{"formula": "orthorhombic PtRh2", "sg": "Pnma", "case": "(100) face, 5.4 Å film", "xc": "r2SCAN+SOC", "remark": "doubtful: it includes the strain energy of another functional's geometry", "surface energy [J/m2]": 2.6}
{"formula": "TaCoP", "sg": "Pnma", "xc": "DFT-PBEsol", "volume [Å³/atom]": 12}
{"formula": "cubic Co6NbTi", "sg": "Fm-3m", "case": "neutral vacant niobium site (Va_{Nb}), 32-atom cell, from the pure elements", "xc": "MACE-MPA-0 (machine-learned potential)", "defect formation energy [eV]": 3.1}
{"formula": "delafossite AgInO2", "sg": "R-3m", "case": "Ca substituting for In, 1 in 7", "xc": "DFT-r2SCAN", "lattice constant a [Å]": 3.308, "lattice constant c [Å]": 18.85, "mean distance from the doped site to its 6 nearest neighbours [Å]": 2.319, "change in volume per atom [%]": 0.914}